When CaGa2As2O7(0001) (R32, rhombohedral) (top layer a half layer of Ca, then 3 O, from the bulk band edges) is calculated with r²SCAN, the ionization potential is 4.9 eV.

We ran r²SCAN on the (10-2) surface of LaNb3O9 (P21/m) (ending in 2 O over 2 O and LaO, from the bulk band edges) and found that its ionization potential is 7.7 eV.

We ran HSE on SrCo3(P2O7)2(100) (P2_1/c, monoclinic) (top layer O (out of PO), then a half layer of Sr, P (out of PO) and O, from the bulk band edges) and found that its ionization potential is 7.4 eV.

When MgCdZn2Te4(001) (I-42m, tetragonal) (top layer a half layer of Zn, then 2 Te, from the bulk band edges) is calculated with HSE, the ionization potential is 5.7 eV.

When aluminum selenite(11-22) (P6_3/m, hexagonal) (top layer O (out of SeO), then 2 O (out of 3 O), SeO, 2 Al (out of Al2SeO), SeO (out of Al2SeO), O (out of 3 O), Se (out of SeO) and 3 O, from the bulk band edges) is calculated with HSE, the ionization potential is 7.9 eV.

When the (10-1) surface of Ge2TeS (P21/m) (ending in Ge over S, from the bulk band edges) is calculated with r²SCAN, the ionization potential is 4.4 eV.

When a (20-1) slab of botallackite (copper oxychloride) (top layer 2 O, then H, from the bulk band edges) is calculated with HSE, the ionization potential is 7.3 eV.

When the (221) surface of BiMg2O2(PO4) (Cmcm) (ending in O over O, from the bulk band edges) is calculated with HSE, the ionization potential is 7.8 eV.

When BiTe2(201) (C2/m, monoclinic) (top layer Te, then Te and 2 Te, from the bulk band edges) is calculated with HSE, the ionization potential is 5.5 eV.

We ran r²SCAN on rhombohedral BTO(11-20) (top layer a half layer of O, then BaTiO, from the bulk band edges) and found that its ionization potential is 6.2 eV.

When the (110) surface of Sc3WO7 (C2221) (ending in half a plane of O over 2 O, 2 Sc, 2 Sc, 2 O, 2 O and 2 O, from the bulk band edges) is calculated with r2SCAN+U, the ionization potential is 5.3 eV.

When the (101) surface of Ba2WO5 (Pnma) (ending in 2 O over Ba, from the bulk band edges) is calculated with HSE, the ionization potential is 5.7 eV.